Simulation summary

According to r²SCAN, Ir₅La₈Ba (space group C2/m) has an average Bader volume of Ba of 53.2 Å3, an average Bader volume of La of 31.2 Å3 and an average Bader volume of Ir of 34.6 Å3.